Simulation summary

[HSE06 on r2SCAN+rVV10 geometries] polar orthorhombic (Pca21) Hf0.5Zr0.5O2, (011) film at +1% biaxial strain, one quasi-random Hf16Zr16O64 cell, uniform polarization reversal with oxygen crossing the cation planes, through Pbcm (remark: not checked against measurements): switching barrier = 183.0 meV per formula unit
[HSE06 on r2SCAN+rVV10 geometries] wurtzite ZnO co-doped with Li (16.7% of cation sites) and In (16.7% of cation sites), stress-free, one Zn32Li8In8O48 SQS, homogeneous ferroelectric reversal along the path through the layered-hexagonal nonpolar reference (remark: not checked against measurements): switching barrier = 60.7 meV per formula unit
[DFT-LDA] HfO2 (polar orthorhombic Pca2₁) doped with La on 6.25% of the cation sublattice and charge-balanced by vacancies on 1.56% of O sites, (001) layer, +2% biaxial strain, one quasi-random Hf30La2O63 structure, lowest polarization-inversion path found with no constraint on the path, 32 formula units (remark: not checked against measurements): switching barrier = 32.9 meV per formula unit
[r²SCAN] wurtzite AlN co-doped with Sr (8.33% of cation sites) and Hf (8.33% of cation sites), stress-free, one Al40Sr4Hf4N48 SQS, homogeneous ferroelectric reversal along the path through the layered-hexagonal nonpolar reference (remark: not checked against measurements): switching barrier = 271.0 meV per formula unit, energy of the reversed state relative to the start, with the dopants left in place = 25.3 meV per formula unit, spontaneous polarization (half the charge switched along c) = 123.2 μC/cm²
[DFT-LDA] Hf0.75Zr0.25O2 (polar orthorhombic Pca2₁) doped with Gd on 6.25% of the cation sublattice and charge-balanced by vacancies on 1.56% of O sites, unstressed, one Hf23Zr7Gd2O63 SQS, uniform polarization inversion, polar → tetragonal → reversed polar (remark: not checked against measurements; the tetragonal structure is distorted): switching barrier = 50.2 meV per formula unit, energy of the reversed state relative to the start, with the dopants left in place = 20.4 meV per formula unit, spontaneous polarization (half the charge switched along c) = 51.4 μC/cm²
[GGA-PBEsol] wurtzite AlN co-doped with B (4.17% of cation sites) and La (4.17% of cation sites), fully relaxed, one Al44B2La2N48 SQS, lowest unconstrained polarization switching pathway found for 48 f.u. (remark: not checked against measurements): switching barrier = 72.6 meV per formula unit
[r²SCAN] Hf0.5Zr0.5O2 (polar orthorhombic Pca2₁) doped with Ga on 12.5% of the cation sublattice and charge-balanced by vacancies on 3.12% of O sites, (111) layer, +2% biaxial strain, one quasi-random Hf14Zr14Ga4O62 structure, lowest polarization-inversion path found with no constraint on the path, 32 formula units (remark: not checked against measurements; the polar phase is strongly distorted): switching barrier = 62.6 meV per formula unit
[DFT-LDA] Hf0.5Zr0.5O2 (polar orthorhombic Pca2₁) doped with Sr on 3.12% of the cation sublattice and charge-balanced by vacancies on 1.56% of O sites, (111) layer, +2% biaxial strain, one quasi-random Zr16Hf15SrO63 structure, lowest polarization-inversion path found with no constraint on the path, 32 formula units (remark: not checked against measurements): switching barrier = 17.5 meV per formula unit
[r²SCAN] HfO2 (polar orthorhombic Pca2₁) doped with Gd on 6.25% of the cation sublattice and charge-balanced by vacancies on 1.56% of O sites, (111) film, +1% biaxial strain, Hf30Gd2O63 SQS cell, homogeneous polarization switching via Pbcm with O crossing the cation planes (remark: not checked against measurements): switching barrier = 176.3 meV per formula unit, energy of the reversed state relative to the start, with the dopants left in place = 1.1 meV per formula unit, spontaneous polarization (half the charge switched along c) = 69.6 μC/cm²
[r²SCAN] wurtzite Al0.75Sc0.25N co-doped with Ca (8.33% of cation sites) and Zr (8.33% of cation sites), fully relaxed, one Al28Sc12Zr4Ca4N48 SQS, lowest unconstrained polarization switching pathway found for 48 f.u. (remark: not checked against measurements): switching barrier = 48.1 meV per formula unit
[DFT-LDA] HfO2 (polar orthorhombic Pca2₁) doped with Gd on 12.5% of the cation sublattice and charge-balanced by vacancies on 3.12% of O sites, film orientation (111), biaxial strain -2%, one Hf28Gd4O62 SQS, switching path: uniform, polar ↔ spacer layer swap (remark: not checked against measurements; includes an atom's hop to another site): switching barrier = 56.4 meV per formula unit, energy of the reversed state relative to the start, with the dopants left in place = 51.8 meV per formula unit, spontaneous polarization (half the charge switched along c) = 46.7 μC/cm²
[DFT-LDA] HfO2 (polar orthorhombic Pca2₁) doped with Sc on 6.25% of the cation sublattice and charge-balanced by vacancies on 1.56% of O sites, (001) layer, +3% biaxial strain, one quasi-random Hf30Sc2O63 structure, lowest polarization-inversion path found with no constraint on the path, 32 formula units (remark: not checked against measurements; the path passes a structure below both polar states; its saddle is one of uniform reversal): switching barrier = 16.6 meV per formula unit
[r²SCAN] polar orthorhombic (Pca21) ZrO2 with Ge on 3.12% of the cation sites and Ce on 3.12% of the cation sites, stress-free, one quasi-random Zr30GeCeO64 cell, uniform polarization reversal with the polar and spacer layers swapping roles (remark: not checked against measurements): switching barrier = 22.3 meV per formula unit, energy of the reversed state relative to the start, with the dopants left in place = 1.1 meV per formula unit, spontaneous polarization (half the charge switched along c) = 45.3 μC/cm²
[HSE06 on r2SCAN+rVV10 geometries] Se-doped wurtzite ZnO (2.08% anion substitution), Zn48O47Se cell relaxed to zero stress, spatially uniform P reversal passing through the layered hexagonal configuration (remark: not checked against measurements): switching barrier = 141.4 meV per formula unit
[r2SCAN+rVV10] wurtzite Zn0.67Mg0.33O with Ga on 4.17% of the cation sites and compensating vacancies on 2.08% of the cation sites, stress-free, one quasi-random Zn29Mg16Ga2O48 cell, lowest unconstrained path found for polarization reversal in 48 formula units (remark: not checked against measurements): switching barrier = 33.8 meV per formula unit
[r2SCAN+rVV10] wurtzite AlN doped with 8.33% Y on the cation sites, (0001) epitaxial film, biaxial strain of 0%, alloy modelled by one Al44Y4N48 SQS, spatially uniform P reversal passing through hexagonal BN-like layers (remark: not checked against measurements): switching barrier = 408.0 meV per formula unit, energy of the reversed state relative to the start, with the dopants left in place = 0.6 meV per formula unit
[r2SCAN+rVV10] Y/Nb co-substituted Pca2₁ HfO2 (Y on 6.25% of cation sites, Nb on 6.25% of cation sites), film orientation (001), biaxial strain +2%, one Hf28Y2Nb2O64 SQS, switching path: uniform, polar ↔ spacer layer swap (remark: not checked against measurements; the path passes a structure below both polar states): switching barrier = 12.9 meV per formula unit
[HSE06 on r2SCAN+rVV10 geometries] Hf0.5Zr0.5O2 (polar orthorhombic Pca2₁) doped with Ba on 3.12% of the cation sublattice and charge-balanced by vacancies on 1.56% of O sites, uniform switching through the tetragonal structure, (001) film, ε_biax = 0%, one quasirandom Zr16Hf15BaO63 cell (remark: not checked against measurements; the tetragonal structure is no minimum here, so the path may pass by others): switching barrier = 61.5 meV per formula unit
[GGA-PBEsol] Al/P co-substituted Pca2₁ HfO2 (Al on 3.12% of cation sites, P on 3.12% of cation sites), cell relaxed to zero stress, single Hf30AlPO64 SQS, all units switched together through Pbcm, oxygen penetrating the cation planes (remark: not checked against measurements; a more distorted form of the stress-free polar phase is lower): switching barrier = 162.6 meV per formula unit, energy of the reversed state relative to the start, with the dopants left in place = -2.1 meV per formula unit, spontaneous polarization (half the charge switched along c) = 76.8 μC/cm²
[DFT-LDA] polar orthorhombic Hf0.5Zr0.5O2 (space group Pca2_1) with 6.25% of the cations replaced by Sc and 3.12% of the anions replaced by H, fully relaxed, one Hf15Zr15Sc2O62H2 SQS, lowest unconstrained polarization switching pathway found for 32 f.u. (remark: not checked against measurements): switching barrier = 48.3 meV per formula unit
[HSE06 on r2SCAN+rVV10 geometries] wurtzite AlN doped with 33.3% Y on the cation sites, (0001) layer, +1% biaxial strain, one quasi-random Al32Y16N48 structure, lowest polarization-inversion path found with no constraint on the path, 48 formula units (remark: not checked against measurements): switching barrier = 24.3 meV per formula unit
[r2SCAN+rVV10] wurtzite GaN with Mg on 16.7% of the cation sites and Sn on 16.7% of the cation sites, stress-free, one quasi-random Ga32Mg8Sn8N48 cell, uniform polarization reversal through the layered hexagonal structure (remark: not checked against measurements): switching barrier = 344.1 meV per formula unit, energy of the reversed state relative to the start, with the dopants left in place = -1.3 meV per formula unit, spontaneous polarization (half the charge switched along c) = 126.2 μC/cm²
[GGA-PBEsol] wurtzite GaN co-doped with Be (16.7% of cation sites) and Si (16.7% of cation sites), fully relaxed, one Ga32Be8Si8N48 SQS, lowest unconstrained polarization switching pathway found for 48 f.u. (remark: not checked against measurements): switching barrier = 98.9 meV per formula unit
[r²SCAN] polar o-phase HfO2 (Pca2_1) doped with Sr on 3.12% of cation sites, with 1.56% of the O sites vacant for charge compensation and a further 1.56% vacant uncompensated, fully relaxed, one Hf31SrO62 SQS, lowest unconstrained polarization switching pathway found for 32 f.u. (remark: not checked against measurements; may be too high; a path that begins at a vacancy wasn't tried): switching barrier = 59.0 meV per formula unit
[DFT-LDA] Hf0.5Zr0.5O2 (polar orthorhombic Pca2₁) doped with Y on 12.5% of the cation sublattice and charge-balanced by vacancies on 3.12% of O sites, (001) film, +2% biaxial strain, Hf14Zr14Y4O62 SQS cell, homogeneous polarization switching via Pbcm with O crossing the cation planes (remark: not checked against measurements): switching barrier = 164.8 meV per formula unit, energy of the reversed state relative to the start, with the dopants left in place = 19.6 meV per formula unit, spontaneous polarization (half the charge switched along c) = 69.5 μC/cm²
[r²SCAN] wurtzite GaN co-doped with Zn (25% of cation sites) and W (8.33% of cation sites), fully relaxed, one Ga32Zn12W4N48 SQS, lowest unconstrained polarization switching pathway found for 48 f.u. (remark: not checked against measurements): switching barrier = 99.2 meV per formula unit
[GGA-PBEsol] wurtzite GaN with In on 8.33% of the cation sites, (0001) film at +2% biaxial strain, one quasi-random Ga44In4N48 cell, lowest unconstrained path found for polarization reversal in 48 formula units (remark: not checked against measurements): switching barrier = 100.1 meV per formula unit
[r²SCAN] polar Pca2₁ phase of HfO2 doped with N on 3.12% of anion sites and compensated by vacancies on 1.56% of O sites, (111) film, 0% biaxial strain, Hf32O61N2 supercell, uniform switching with polar and spacer layers exchanging roles (remark: not checked against measurements; another path to the same state is lower): switching barrier = 88.0 meV per formula unit
[HSE06 on r2SCAN+rVV10 geometries] Sc/Mo co-substituted Pca2₁ ZrO2 (Sc on 12.5% of cation sites, Mo on 6.25% of cation sites), unstressed, a single quasi-random Zr26Sc4Mo2O64 supercell, uniform P reversal in which polar and spacer layers trade places (remark: not checked against measurements; the band's highest image may be no saddle; may be too low, as this method's own top may lie elsewhere; another path to the same state is lower): switching barrier = 2.7 meV per formula unit
[HSE06 on r2SCAN+rVV10 geometries] Si/Ce co-substituted Pca2₁ ZrO2 (Si on 3.12% of cation sites, Ce on 3.12% of cation sites), cell relaxed to zero stress, single Zr30SiCeO64 SQS, all units switched together through Pbcm, oxygen penetrating the cation planes (remark: not checked against measurements): switching barrier = 169.0 meV per formula unit
[DFT-LDA] ZrO2 (polar orthorhombic Pca2₁) doped with Lu on 6.25% of the cation sublattice and charge-balanced by vacancies on 1.56% of O sites, (001) film, -2% biaxial strain, Zr30Lu2O63 SQS cell, homogeneous polarization switching via Pbcm with O crossing the cation planes (remark: not checked against measurements): switching barrier = 122.8 meV per formula unit, energy of the reversed state relative to the start, with the dopants left in place = 1.3 meV per formula unit, spontaneous polarization (half the charge switched along c) = 67.0 μC/cm²
[r²SCAN] polar Pca2₁ phase of ZrO2 doped with N on 3.12% of anion sites and compensated by vacancies on 1.56% of O sites, (111) film, biaxial strain of +2%, Zr32O61N2 cell, uniform switching in which the structure passes through the tetragonal phase (remark: not checked against measurements; probably an upper bound; the tetragonal structure is distorted): switching barrier = 22.5 meV per formula unit